Simulation summary

With optB86b-vdW on r²SCAN geometries, we obtain for dissolved Rh in cubic W (space group Im-3m, No. 229) (remark: the same calculation in r2SCAN missed its lab check on differences between solutes) an equilibrium activation energy of diffusion by vacancies, from its most stable site of 4.37 eV.
With r2SCAN meta-GGA, we obtain for dissolved Be in hexagonal Os (space group P63/mmc, No. 194) (remark: this method missed its lab check on differences between solutes) an equilibrium activation energy of diffusion by vacancies, from its most stable site of 5.43 eV.